* tetragonal Co<sub>2</sub>AlGe (P4/mmm), In-for-Ge substitution (InGe), 1 in 8: DFT (r2SCAN) (remark: doubtful: the cells may be in different spin or electronic states, so their differences needn't come from the stated change) lattice parameter a 4.031 Å, length of lattice vector c 2.894 Å, average bond length at the dopant site (12 nearest neighbors) 2.672 Å, relative variation of the volume per atom 2.892 %
* monoclinic Pt<sub>6</sub>Ni<sub>5</sub>Al (C2/m): DFT (PBEsol) lattice parameter a 12.94 Å, b-axis length 5.411 Å, length of lattice vector c 4.472 Å, density 15.85 g/cm3, mean nearest-neighbor separation 2.603 Å, interaxial angle β in the conventional cell 93.95 °
* rhombohedral Ti<sub>3</sub>VWC<sub>5</sub> (R3m), B-for-C substitution (B<sub>C</sub>) (site 4 of 5), 1 in 20: DFT (r2SCAN) lattice parameter a 3.043 Å, length of lattice vector c 37.26 Å, average bond length at the dopant site (6 nearest neighbors) 2.185 Å, relative variation of the volume per atom 0.372 %
* monoclinic K<sub>2</sub>Na<sub>3</sub>AuO<sub>4</sub> (C2/m): DFT (r2SCAN) lattice parameter a 5.753 Å, b-axis length 10.55 Å, length of lattice vector c 5.901 Å
* orthorhombic ordered W<sub>0.5</sub>Mo<sub>0.5</sub> (Amm2): DFT (r2SCAN) lattice parameter a 4.474 Å, b-axis length 4.461 Å, length of lattice vector c 9.483 Å, density 14.73 g/cm3, mean nearest-neighbor separation 2.733 Å, minimum atomic pair distance r<sub>min</sub> 2.733 Å
* Sc3RhAu2 (P4/mmm): DFT (r2SCAN) lattice parameter a 3.304 Å, length of lattice vector c 10.13 Å, density 9.482 g/cm3, mean nearest-neighbor separation 2.865 Å, minimum atomic pair distance r<sub>min</sub> 2.819 Å
* hexagonal Ti<sub>5</sub>Ge<sub>3</sub> (P6<sub>3</sub>/mcm), Pt-for-Ge substitution (PtGe), 1 in 12: DFT (r2SCAN) lattice parameter a 7.555 Å, length of lattice vector c 5.208 Å, average bond length at the dopant site (11 nearest neighbors) 2.755 Å, relative variation of the volume per atom 0.370 %
* As2O3 (C2), Ge substituting for As, 1 in 12: r2SCAN+D3(BJ) lattice parameter a 8.453 Å, b-axis length 4.522 Å, length of lattice vector c 5.176 Å, average bond length at the dopant site (3 nearest neighbors) 1.786 Å, relative variation of the volume per atom 0.621 %
* tetragonal NbNi<sub>9</sub>Si<sub>2</sub> (P4/mmm), Ge-for-Si substitution (GeSi), 1 in 8: DFT (r2SCAN) lattice parameter a 3.548 Å, length of lattice vector c 10.50 Å, average bond length at the dopant site (12 nearest neighbors) 2.504 Å, relative variation of the volume per atom 0.475 %
* rhombohedral LiLa<sub>2</sub>FeO<sub>6</sub> (R-3), Te-for-Fe substitution (TeFe), 1 in 4: DFT (r2SCAN) (remark: not the ground state) lattice parameter a 5.490 Å, length of lattice vector c 13.24 Å, average bond length at the dopant site (6 nearest neighbors) 1.909 Å, relative variation of the volume per atom 2.735 %
* rhombohedral Al<sub>4</sub>Ti<sub>3</sub>C<sub>6</sub> (R-3m), O-for-C substitution (OC) (next to 3 Al and 3 Ti), 16.7% O: DFT (r2SCAN) lattice parameter a 3.225 Å, length of lattice vector c 47.59 Å, average bond length at the dopant site (6 nearest neighbors) 2.337 Å, relative variation of the volume per atom 1.777 %
* 2H-WSe<sub>2</sub> (P6<sub>3</sub>/mmc), Ge-for-W substitution (GeW), 1 in 18: r2SCAN+D3(BJ) lattice parameter a 3.321 Å, length of lattice vector c 13.02 Å, average bond length at the dopant site (6 nearest neighbors) 2.562 Å, relative variation of the volume per atom 0.998 %